Computed values

Q: What does HSE06 ΔSCF on r2SCAN+rVV10 geometries give for a surface Hf atom (bonded to 6 O, and to Cl of the adsorbate; 1.3 Å below the adsorbate-free surface's top heavy atom) beside reacted HCl (split into Cl (on Hf) and H (on O)) on bare (-111) surface of monoclinic HfO2 (areal coverage of 0.76 per square nanometer) (remark: its lab check passed, but had no case like this; its calibration, in a metal, may not carry over; other products may be lower; less sure for a transition metal in a compound)?
A: The E_B(Hf 4f7/2) (adsorbate-free surface E_vac = 0, calibrated to one experimental line) is 21.65 eV.